{"formula": "NaScCdF6", "sg": "P3", "xc": "hybrid DFT (HSE06)", "volume [Å³ per atom]": 11.2}
{"formula": "rhombohedral GeSi6C", "sg": "R3m, No. 160", "xc": "hybrid DFT (HSE06)", "volume [Å³ per atom]": 18.0}
{"formula": "Mg2BeHgTe4", "sg": "P-42m", "xc": "MACE-MPA-0 (machine-learned potential)", "volume [Å³ per atom]": 31.9}
{"formula": "tetragonal CaCoAlSi2", "sg": "I-4m2, No. 119", "xc": "RPA@r2SCAN", "formation energy [eV per atom]": -0.38}
{"formula": "monoclinic Sn2ZrF8", "sg": "C2/m, No. 12", "xc": "PET-MAD-S 1.6 (machine-learned potential)", "remark": "doubtful: it includes the strain energy of another functional's geometry", "formation energy [eV per atom]": -3.14}
{"formula": "Cd2Zn3O5", "sg": "Cm", "case": "+1.2% uniaxial strain along [100]", "xc": "PET-MAD-S 1.6 (machine-learned potential)", "volume [Å³ per atom]": 13.4}
{"formula": "RbCs2OCl", "sg": "P4/mbm", "xc": "LDA (VWN)", "electron effective mass [electron masses]": 0.35}
{"formula": "Ba5Sb2OS", "sg": "P4/mmm", "xc": "hybrid DFT (HSE06)", "calculated smallest direct gap [eV]": 1.162}